DFT results

* Bi3O3ClF2 [Pmn21]: PBE formation energy from the elements -1.62 eV/atom
* orthorhombic SrTa2NbO6 [Immm]: r2SCAN formation energy from the elements -2.90 eV/atom
* tetragonal TlBa2FeO5 [P4/mmm]: r2SCAN+U formation energy from the elements -2.03 eV/atom
* monoclinic Na2Ba2Pt12Ga3 [C2/m]: r2SCAN formation energy from the elements -0.60 eV/atom
* AlSiTe3 [P-31m]: r2SCAN+rVV10 formation energy from the elements -0.32 eV/atom
* trigonal K2Al2Sb2O7 [P-3m1]: PBE formation energy from the elements -2.13 eV/atom
* cubic MgThF6 [Fm-3m]: PBE0 formation energy from the elements -4.06 eV/atom
* orthorhombic Th2PaO6 [Immm]: r2SCAN formation energy from the elements -4.06 eV/atom
* rhombohedral LiEu2Pt3 [R-3m]: r2SCAN formation energy from the elements -0.96 eV/atom
* tetragonal BiPS4 [P4/nbm]: HSE06+D3 formation energy from the elements -0.25 eV/atom
* orthorhombic NiF3 [Imma]: r2SCAN+U formation energy from the elements -1.81 eV/atom
* cubic CaNiGe [P213]: r2SCAN formation energy from the elements -0.55 eV/atom